With hybrid DFT (HSE06), we obtain for the (11-20) surface of Al2AsSb in P3m1 (12.5 Å film) a computed direct band gap of 1.803 eV.

Calculations on TiMo<sub>3</sub>S<sub>4</sub>Se<sub>4</sub> in Pmm2, orthorhombic with r2SCAN+rVV10 yield an electronic density of states near the Fermi level (within about 0.4 eV) of 0.291 states/eV per atom.

Calculations on the (110) face of Hf<sub>2</sub>ZrTi<sub>2</sub>N<sub>5</sub> in I4/mmm, tetragonal (4.4 Å film) with DFT (PBEsol) yield an electronic density of states near the Fermi level (within about 0.2 eV) of 0.511 states/eV per atom.

With MACE-MPA-0 (machine-learned potential), we obtain for Fe substituting for Ru (next to 8 Al and 2 Co) in Ru2CoCuAl8 in P4/mmm (1 in 8) a substitutional energy of 0.7 eV.

With r2SCAN+D3(BJ)-ATM, we obtain for the (001) surface of ThGeO4 in I41/a (5.7 Å film) a computed electronic band gap of 4.4 eV.

Calculations on a neutral antimony vacancy defect in InGa<sub>2</sub>As<sub>2</sub>Sb in P3m1, trigonal (24-atom cell) with DFT-LDA yield an electronic density of states near the Fermi level (within about 0.4 eV) of 0.116 states/eV per atom.

Calculations on a sheet of Sn2Ge2Se3S5 with PW91 yield a hole eff. mass (directional harmonic avg.) of 0.366 mₑ.

Calculations on a sheet of Hf<sub>2</sub>ZrS<sub>6</sub> in C2/m, monoclinic (2 layers) with PBE+D3(BJ) yield a valence band maximum below the vacuum level of 6.3 eV.